Computed values

## hydroxyl-terminated α-Al₂O₃(0001) (15.3 μ-OH/nm²), band of the antisymmetric C-H stretch of CH3 bonded to O (one mode per cell) at the reacting site after the step O-H* + Hf(MeCp)2Me(OMe) → O-Hf(MeCp)2(OMe)* + CH4, computational cell 1.4 nm² in area
r2SCAN+rVV10 results
remark: not checked against measurements; the product may have lower forms
infrared intensity (per cell, field normal to the surface): 6.5 km/mol

## NH₂/NH-terminated β-Si₃N₄(0001) (6.0 NH₂ nm⁻², 6.0 NH nm⁻²), band of the Si-N stretch of NH2 bonded to Si (mixed with the motion of the slab's own bonds; one mode per cell) at the reacting site after the step N-H* + Hf(NMe2)4 → N-Hf(NMe2)3* + HNMe2, computational cell 1.5 nm² in area
GGA-PBEsol results
remark: not checked against measurements; the product may have lower forms
infrared intensity (per cell, field normal to the surface): 0.1 km/mol

## amorphous SiO2 with 4.1 OH per nm², band of the Si-O stretch of O bonded to Hf and Si (the lower in wavenumber of 2 such; one mode per cell) at the reacting site after the step O-H* + O-Hf(C5H5)(NMe2)2* → (O)2Hf(C5H5)(NMe2)* + HNMe2 (earlier: HfCp(NMe2)3 binds at O-H and loses NMe2 as HNMe2), 1.5 nm² cell
GGA-PBEsol results
remark: not checked against measurements; one small patch, and a learned potential made the glass; the product may have lower forms
infrared intensity (per cell, field normal to the surface): 1.0 km/mol

## AlN(101̄0) with 1 ML NH₂ atop surface Al and 1 ML H atop surface N (one per site), band of the symmetric N-H stretch of hydrogen-bonded NH2 bonded to Al (one mode per cell) at the reacting site after the step N-H* + Hf(NMe2)4 → N-Hf(NMe2)3* + HNMe2, computational cell 0.9 nm² in area
GGA-PBEsol results
remark: not checked against measurements; the product may have lower forms; rough, from few k-points
infrared intensity (per cell, summed over both in-plane directions): 300 km/mol

## otherwise hydrogen-covered silicon (110) face, band of the bend of SiH bonded to Ge and two Si (2 modes per cell) at the reacting site after the step Si2H6(g) → Si2H5* + H* (at two bonded surface atoms (bare Ge and bare Ge)), computational cell 1.3 nm² in area
GGA-PBEsol results
remark: not checked against measurements; the product may have lower forms; rough, from few k-points
infrared intensity (per cell, summed over both in-plane directions): 540 km/mol

## TiN(111), with a full layer of NH in the places of the next N, band of the skeletal bend at NH bonded to three Ti (mixed with the antisymmetric Ti-N stretch of NH bonded to three Ti; Ti-N stretch of NH bonded to three Ti; 21 modes per cell), 0.9 nm² cell
GGA-PBEsol results
remark: not checked against measurements; an idealized termination; less sure, as it couples to atoms that were held
infrared intensity (per cell, field normal to the surface): 0.0 km/mol

## hydroxylated m-HfO₂(1̄11) with 2.3 terminal and 2.3 bridging OH groups per nm², band of the rock of CH3 bonded to Si (the lower in wavenumber of 2 such; one mode per cell) at the reacting site after the step O-H* + SiMe2(NMe2)2 → O-SiMe2(NMe2)* + HNMe2, computational cell 1.3 nm² in area
GGA-PBEsol results
remark: not checked against measurements; the product may have lower forms
infrared intensity (per cell, field normal to the surface): 0.2 km/mol

## diamond(100)-(2×1), with one H on each dimer atom, band of the bend of CH bonded to three C (the lower in wavenumber of 2 such; 8 modes per cell), computational cell 1.0 nm² in area
r2SCAN+rVV10 results
remark: not checked against measurements; less sure, as it couples to atoms that were held
infrared intensity (per cell, field normal to the surface): 9.5 km/mol

## Co(0001), with a full layer of H in fcc hollows, band of the in-plane vibration of H bonded to three Co (the 3rd highest in wavenumber of 4 such; one mode per cell), computational cell 0.8 nm² in area
r2SCAN+rVV10 results
remark: not checked against measurements
infrared intensity (per cell, field normal to the surface): 0.0 km/mol

## hydroxylated hexagonal La2O3(0001), with 10.0 OH per nm², band of the O-H stretch of weakly hydrogen-bonded OH bonded to three La (one mode per cell), 1.2 nm² cell
GGA-PBEsol results
remark: not checked against measurements; one of several forms of this termination
infrared intensity (per cell, field normal to the surface): 4.6 km/mol

## otherwise H-covered 4H-SiC(000-1) with bilayer steps, band of the antisymmetric deformation of SiH3 bonded to Si (2 modes per cell) at the reacting site after the step SiH4(g) → SiH3* + H* (at an atom of a step's edge and the lower terrace's nearest (bare Si and bare C); with very narrow terraces), computational cell 2.6 nm² in area
GGA-PBEsol results
remark: not checked against measurements; the product may have lower forms; rough, from few k-points
infrared intensity (per cell, summed over both in-plane directions): 88 km/mol

## otherwise H-covered Ge(001)-2×1, with its top layer of Si, band of the bend of SiH bonded to two Ge (mixed with the bend of H bonded to two Si; the lower in wavenumber of 2 such; one mode per cell) at the reacting site after the step Cl* + H* → HCl(g) (with both atoms from the first of two neighbouring top atoms that aren't dimerised (SiH-Cl and SiH-H); each site atom also has an outer H), computational cell 2.6 nm² in area
rev-vdW-DF2 results
remark: not checked against measurements; the product may have lower forms
infrared intensity (per cell, field normal to the surface): 0.0 km/mol

## Si0.5Ge0.5(100)-(2×1), with one H on each dimer atom, band of the rock of CH3 bonded to Si (the highest in wavenumber of 3 such; 3 modes per cell) at the reacting site after the step Si-H* + SiMe3(NMe2) → Si-SiMe3* + HNMe2, 1.2 nm² cell
rev-vdW-DF2 results
remark: not checked against measurements; one random arrangement of the alloy; the product may have lower forms
infrared intensity (per cell, field normal to the surface): 67 km/mol

## bare Ru(0001), band of the B-F stretch of F bonded to B and Ru (one mode per cell) at the reacting site before the step F* + BF2* → BF3 (earlier: BF3 dissociates at its bond to F), 1.0 nm² cell
r2SCAN+rVV10 results
remark: not checked against measurements
infrared intensity (per cell, field normal to the surface): 41 km/mol